First-principles data

| Compound | Space group | Case | Theory | Remark | log10 of the bromine solubility (atoms per host atom) at 100 °C | log10 of the bromine solubility (atoms per host atom) at 400 °C | log10 of the bromine solubility (atoms per host atom) at 800 °C |
|---|---|---|---|---|---|---|---|
| Si2 Ti1 | Cmcm | interstitial bromine, kick-out configuration with Br on the Si site, in equilibrium with 1 bar HBr and 1 bar H2, provided no compound precipitates | RPBE on rescaled r2SCAN geometries | not checked against measurements; the lowest interstitial has a host atom off its site, which may take a high barrier to reach | -109.8 | -63.1 | -41.4 |
| Ru1 Si1 | Pm-3m | interstitial bromine, in 1 bar HBr + 1 bar H2, provided no compound precipitates | r²SCAN | not checked against measurements; the small cell strains the interstitial, raising its energy | -159.8 | -90.8 | -58.4 |